Simulation summary

orthorhombic Ga2SbP (No. 26) by HSE06 hybrid DFT -> bulk modulus B0 68 GPa
tetragonal Y4CSn2 (No. 139) by SevenNet-l3i5 (machine-learned potential) -> bulk modulus B0 65 GPa
orthorhombic LuScSi2 (No. 38) by PET-OMat-S (machine-learned potential) -> bulk modulus B0 99 GPa
YNiSb (F-43m) by SevenNet-0 (machine-learned potential) -> bulk modulus B0 92 GPa
Ni6CuAgIn4 (I4/mmm) by PET-OMat-S (machine-learned potential) -> bulk modulus B0 126 GPa
ZrGeO4 (I41/amd) by DFT (PBEsol) -> bulk modulus B0 205 GPa; vs expt.: ZrGeO4 (I41/a): bulk modulus = 238 GPa
orthorhombic TaRh6Al5 (No. 65) by MACE-MPA-0 (machine-learned potential) (remark: doubtful: the cell is unstable against strain in DFT) -> bulk modulus B0 213 GPa
tetragonal Au4SnSb (No. 99) by DFT (PBEsol) -> bulk modulus B0 108 GPa
orthorhombic CaNiSi3 (No. 65) by DFT (PBEsol) -> bulk modulus B0 106 GPa
tetragonal Pt5InGe (No. 123) by MACE-MPA-0 (machine-learned potential) -> bulk modulus B0 191 GPa
tetragonal Mn5Pt4Au (No. 123) by PET-OMat-S (machine-learned potential) (remark: not the ground state) -> bulk modulus B0 138 GPa
tetragonal Ti5Zn2Al (No. 139) by r2SCAN meta-GGA -> bulk modulus B0 118 GPa